Crystal & Symmetry & Theory & Remark & Excess enthalpy over a mechanical mixture of Cm Ge$_{2}$Sb$_{2}$Te$_{5}$ and Cm Ge$_{2}$Bi$_{2}$Te$_{5}$ [meV per atom] \\
\hline
Bi1 Ge2 Sb1 Te5 & Cm & DFT (PBEsol) & doubtful: the cell and its end members may not have kept one structure & 0.788 \\